{"compound": "orthorhombic FeTeSe", "space_group": "No. 31", "method": "r²SCAN", "high-frequency dielectric constant": 19.02, "frequency of the lowest-lying optical mode [1/cm]": 125, "max. Gamma-point phonon frequency (incl. LO/TO splitting) [1/cm]": 322, "highest principal index of refraction": 4.61, "mean Born effective charge Z* of iron [e]": -4.33}
{"compound": "Li2(BH4)Br", "space_group": "Pna21", "method": "r²SCAN", "high-frequency dielectric constant": 2.59, "min ω_opt(Γ) [1/cm]": 47, "max. Gamma-point phonon frequency (incl. LO/TO splitting) [1/cm]": 2475}
{"compound": "RhBO3", "space_group": "R-3c", "method": "r²SCAN", "high-frequency dielectric constant": 6.91, "min ω_opt(Γ) [1/cm]": 271, "max. Gamma-point phonon frequency (incl. LO/TO splitting) [1/cm]": 1330, "mean wavenumber of the polar vibrational modes [1/cm]": 549}
{"compound": "Cs3PO4", "space_group": "I-42m", "method": "r²SCAN", "high-frequency dielectric constant": 2.67, "min ω_opt(Γ) [1/cm]": -38, "max. Gamma-point phonon frequency (incl. LO/TO splitting) [1/cm]": 1023}